Calculated properties

r²SCAN+rVV10 gives SiSeS (space group No. 14) a shear modulus of 11 GPa and a Young's modulus of 28 GPa.
r²SCAN, with independent particles gives pyrite-type CuS2 (gap: HSE06, wavelength: 193, period: 100, width: 30, height: 120) a film's refractive index n at 193 nm of 2.61 and a film's extinction coefficient k at 193 nm of 1.26.
DFT-HSE06 predicts that Sr2Sb2O7 weberite has a lattice thermal conductivity along a at 300 K by the Boltzmann equation in HSE06 of 3.83 W/(m K), a lattice thermal conductivity along b at 300 K by the Boltzmann equation in HSE06 of 4.10 W/(m K), a lattice thermal conductivity along c at 300 K by the Boltzmann equation in HSE06 of 3.50 W/(m K), a free path beyond which half of the heat is carried at 300 K by the Boltzmann equation in HSE06 of 25.8 nm, a mean lattice thermal conductivity with one isotope of each element at 300 K by the Boltzmann equation in HSE06 of 3.82 W/(m K) and a share of the heat-carrying phonons' scattering that is by four-phonon collisions at 300 K by the Boltzmann equation in HSE06 of 13.8 %.
DFT-HSE06 predicts that In3AsP2 (space group Imm2) has a theoretical band gap of 1.04 eV.